DFT results

At the PBEsol level, S_Pb⁰ in rock-salt lead sulfide (periodic cell with 32 atoms) shows a mean outward shift of the defect site's first shell of neighbours of 0.019 Å and a largest shift of a host atom of 0.304 Å.